Calculated properties

In<sub>4</sub>MgO<sub>8</sub>Zn [R3m, #160], Cd<sub>In</sub> (4-fold site), 25% Cd
functional: r²SCAN
net spin magnetization integrated over the cell: 1 μ_B
maximum site-projected spin moment: 0.174 μ_B